1. rhombohedral Au₄Sc₃Ca (R3̄m): r²SCAN mean Bader charge (Ca) 1.37 e, mean Bader charge (Sc) 1.65 e, mean Bader charge (Au) -1.58 e
2. cubic Cu₄PdSb (F4̄3m): r²SCAN mean Bader charge (Pd) -0.26 e, mean Bader charge (Cu) 0.00 e, mean Bader charge (Sb) 0.26 e
3. orthorhombic YLi₅S₄ (Immm): r²SCAN mean Bader charge (Li) 0.89 e, mean Bader charge (Y) 2.01 e, mean Bader charge (S) -1.61 e
4. cubic FeLiRb₂F₆ (Fm3̄m): r2SCAN+U mean Bader charge (Rb) 0.90 e, mean Bader charge (Li) 0.93 e, mean Bader charge (Fe) 2.12 e, mean Bader charge (F) -0.81 e